Pa-3 CuS2(100) on Pbam PbZrO3(001) | r2SCAN+rVV10 with HSE06 band edges (remark: this method failed a lab check: a barrier's change between two metals on one substrate) | Schottky barrier height for electrons 3.15 eV | Schottky barrier height for holes 0.382 eV
gallium borate (10-14) covered by iridium(111) | r2SCAN+rVV10 with HSE06 band edges (remark: this method failed a lab check: a barrier's change between two metals on one substrate) | Schottky barrier height for electrons 2.39 eV | Schottky barrier height for holes 3.92 eV
cubic hafnium oxide (111) covered by calcium(111) | r2SCAN+rVV10 with HSE06 band edges (remark: this method failed a lab check: a barrier's change between two metals on one substrate) | Schottky barrier height for electrons 0.682 eV | Schottky barrier height for holes 4.75 eV
magnesium germanium arsenide (101) covered by cubic niobium nitride (100) | r2SCAN+rVV10 with HSE06 band edges (remark: this method failed a lab check: a barrier's change between two metals on one substrate) | Schottky barrier height for electrons 0.803 eV | Schottky barrier height for holes 0.710 eV
cubic carbon(111) covered by bismuth(0001) | r2SCAN+rVV10 with HSE06 band edges (remark: this method failed a lab check: a barrier's change between two metals on one substrate) | Schottky barrier height for electrons 4.18 eV | Schottky barrier height for holes 1.13 eV
Im-3m Nb(110) on Pnma GdScO3(001) | r2SCAN+rVV10 with HSE06 band edges (remark: this method failed a lab check: a barrier's change between two metals on one substrate; 4f levels left out) | Schottky barrier height for electrons 1.81 eV | Schottky barrier height for holes 4.47 eV
titanium dioxide (101) (I41/amd) covered by magnesium(10-10) | r2SCAN+rVV10 with HSE06 band edges (remark: this method failed a lab check: a barrier's change between two metals on one substrate) | Schottky barrier height for electrons 0.0251 eV | Schottky barrier height for holes 3.57 eV
cubic cadmium sulfide (110) covered by CoGa3(001) | r2SCAN+rVV10 with HSE06 band edges (remark: this method failed a lab check: a barrier's change between two metals on one substrate) | Schottky barrier height for electrons -0.0545 eV | Schottky barrier height for holes 2.16 eV